First-principles data

We ran r2SCAN on a dilute Ir solute in ZrSi2 [Cmcm] (remark: it replaces Si) and found that its solution enthalpy at the solid solubility limit is 1.72 eV and its solute misfit volume is 1.4 Å³ per solute atom.
We ran r2SCAN on dilute O at the C position (O_{C}) in 211 MAX phase AlV2C and found that its solution enthalpy at the solid solubility limit is 1.62 eV and its solute misfit volume is -1.3 Å³ per solute atom.
When a dilute Cu solute in β-HgS [F-43m] is calculated with r2SCAN+rVV10 (remark: it replaces Hg), the solution enthalpy at the solid solubility limit is 0.47 eV and the solute misfit volume is -21.9 Å³ per solute atom.
We ran r2SCAN on an isolated As solute atom in Pd2CeSi2 [No. 139] (remark: it replaces Si) and found that its solution enthalpy at the solid solubility limit is 0.57 eV and its solute misfit volume is 3.7 Å³ per solute atom.
We ran r2SCAN on a dilute Sn solute in Re3As7 [Im-3m] (remark: it replaces As) and found that its solution enthalpy at the solid solubility limit is -0.03 eV and its solute misfit volume is 4.8 Å³ per solute atom.
We ran r2SCAN on an isolated Ca solute atom in Au2V3 [No. 139] (remark: it replaces Au) and found that its solution enthalpy at the solid solubility limit is 2.01 eV and its solute misfit volume is 10.0 Å³ per solute atom.
When an isolated Sc solute atom in C14 Laves phase Fe2Ti is calculated with r2SCAN (remark: it replaces Ti), the solution enthalpy at the solid solubility limit is 0.12 eV, the solute misfit volume is 4.4 Å³ per solute atom and the solute magnetic moment is -0.5 Bohr magnetons.
When an isolated Mn solute atom in NiAs-type BiPt [No. 194] is calculated with r2SCAN (remark: it replaces Bi), the solution enthalpy at the solid solubility limit is 0.85 eV, the solute misfit volume is -9.8 Å³ per solute atom and the solute magnetic moment is 4.4 Bohr magnetons.
We ran r2SCAN on an isolated Ga solute atom in WTa [No. 227] (remark: it replaces Ta) and found that its solution enthalpy at the solid solubility limit is 1.15 eV and its solute misfit volume is -2.4 Å³ per solute atom.
When an isolated Sc solute atom in Al5Co2 [No. 194] is calculated with r2SCAN (remark: it replaces Al), the solution enthalpy at the solid solubility limit is 1.17 eV and the solute misfit volume is 6.6 Å³ per solute atom.
We ran r2SCAN+rVV10 on an isolated Ni solute atom in coloradoite (HgTe) (remark: it replaces Hg) and found that its solution enthalpy at the solid solubility limit is 0.82 eV, its solute misfit volume is -27.6 Å³ per solute atom and its solute magnetic moment is 1.0 Bohr magnetons.
When an isolated Al solute atom in BiNiZr [No. 216] is calculated with r2SCAN (remark: it replaces Bi), the solution enthalpy at the solid solubility limit is -0.93 eV and the solute misfit volume is -8.9 Å³ per solute atom.
We ran r2SCAN on an isolated S solute atom in Ni3Fe [No. 139] (remark: it replaces Ni) and found that its solution enthalpy at the solid solubility limit is 1.57 eV and its solute misfit volume is 2.3 Å³ per solute atom.
We ran r2SCAN on a dilute Cu solute in Nb5Se4 [I4/m] (remark: it replaces Se) and found that its solution enthalpy at the solid solubility limit is 1.05 eV and its solute misfit volume is -3.2 Å³ per solute atom.
We ran r2SCAN on an isolated Mo solute atom in C1b AuMnSb (remark: it replaces Au) and found that its solution enthalpy at the solid solubility limit is 1.22 eV, its solute misfit volume is -2.2 Å³ per solute atom and its solute magnetic moment is 1.0 Bohr magnetons.
We ran r2SCAN on a dilute Ru solute in hexagonal Mn3Sn [P63/mmc] (remark: it replaces Mn) and found that its solution enthalpy at the solid solubility limit is 0.12 eV, its solute misfit volume is -2.4 Å³ per solute atom and its solute magnetic moment is 0.4 Bohr magnetons.
We ran r2SCAN on an isolated Ru solute atom in L10 GaMn (remark: it replaces Mn) and found that its solution enthalpy at the solid solubility limit is 0.44 eV, its solute misfit volume is -0.5 Å³ per solute atom and its solute magnetic moment is 0.7 Bohr magnetons.
We ran r2SCAN on an isolated Sb solute atom in NiCrP [No. 62] (remark: it replaces P) and found that its solution enthalpy at the solid solubility limit is 1.15 eV and its solute misfit volume is 13.0 Å³ per solute atom.
When dilute C at the B position (C_{B}) in Nb2B3 [No. 63] is calculated with r2SCAN, the solution enthalpy at the solid solubility limit is 1.66 eV and the solute misfit volume is -1.9 Å³ per solute atom.
When a dilute Ti solute in LaNiBN [P4/nmm] is calculated with r2SCAN (remark: it replaces Ni), the solution enthalpy at the solid solubility limit is 2.40 eV and the solute misfit volume is 10.7 Å³ per solute atom.
We ran r2SCAN on an isolated Cr solute atom in Ni4LuB [No. 191] (remark: it replaces Ni) and found that its solution enthalpy at the solid solubility limit is 0.40 eV, its solute misfit volume is 4.9 Å³ per solute atom and its solute magnetic moment is 3.1 Bohr magnetons.
When a dilute Mn solute in L12 TiAl3 [Pm-3m] is calculated with r2SCAN (remark: it replaces Al), the solution enthalpy at the solid solubility limit is -0.26 eV, the solute misfit volume is -2.7 Å³ per solute atom and the solute magnetic moment is 3.0 Bohr magnetons.
When an isolated Ir solute atom in In3Rh2Ti3 [No. 189] is calculated with r2SCAN (remark: it replaces Rh), the solution enthalpy at the solid solubility limit is -0.01 eV and the solute misfit volume is 0.5 Å³ per solute atom.
When an isolated Ga solute atom in ordered TiGe0.75Si0.25 [No. 11] is calculated with r2SCAN (remark: it replaces Ge), the solution enthalpy at the solid solubility limit is 0.12 eV and the solute misfit volume is 0.4 Å³ per solute atom.